First-principles data

An O atom (neighbours Ga at 1.81 Å (which has 4 O), Zn at 2.11 Å (4 O), In at 2.24 Å (4 O), In at 2.49 Å (5 O); 2.14 Å from the defect) at an O vacancy (charge +2; the missing O was bonded to 2 In and 1 Ga; nearest metals In at 2.2 Å, Ga at 2.3 Å, In at 2.4 Å, In at 3.3 Å and Ga at 3.6 Å) in InGaZnO4 in a low-density amorphous state at 5.53 g/cm³ was studied in DFT-r2SCAN (remark: such values missed their lab check; a learned potential made the glass), where its electric quadrupole coupling constant C_Q of the O-17 nucleus equals 3.55 MHz and its ηQ equals 0.46.